First-principles data

r2SCAN+rVV10 gives the band of the symmetric Mo-O stretch of OH bonded to Mo (mixed with the motion of the slab's own bonds; one mode per cell) at the reacting site after the step O-MoCl3(OH)* + H2O → O-MoCl2(OH)2* + HCl (earlier: MoCl5 binds at O-H and loses Cl as HCl, then H2O replaces the grafted group's Cl with OH, releasing HCl) on α-cristobalite SiO2(101) with 4.9 single silanols per nm² (1.6 nm² cell) (remark: such values missed their lab check in r2SCAN+rVV10; the product may have lower forms; less sure, as it couples to atoms that were held) a harmonic frequency of 729 1/cm and a harmonic frequency ω of the deuterated analog (D for H) of 713 1/cm.
rev-vdW-DF2 predicts that the band of the bend of OH bonded to two Hf (mixed with the Hf-O stretch of OH bonded to two Hf; the 4th highest in wavenumber of 4 such; one mode per cell) at the reacting site after the step O-HfCl3* + H2O → O-HfCl2(OH)* + HCl (earlier: HfCl4 binds at O-H and loses Cl as HCl) on hydroxylated monoclinic HfO2(-111), with 2.3 terminal OH and 2.3 bridging OH per nm² (1.3 nm² cell) (remark: such values missed their lab check in r2SCAN+rVV10; the product may have lower forms) has a harmonic frequency of 473 1/cm.
r2SCAN+rVV10 gives the band of the bend of OH bonded to Hf and In (the lower in wavenumber of 2 such; one mode per cell) at the reacting site before the step O-HfCl3* + H2O → O-HfCl2(OH)* + HCl (earlier: HfCl4 binds at O-H and loses Cl as HCl) on a-InGaZnO4 (6.9 OH/nm²) (1.2 nm² cell) (remark: such values missed their lab check in r2SCAN+rVV10; one small patch, and a learned potential made the glass; other bonds also changed, which the equation doesn't show) a harmonic frequency of 1002 1/cm and a harmonic frequency ω of the deuterated analog (D for H) of 754 1/cm.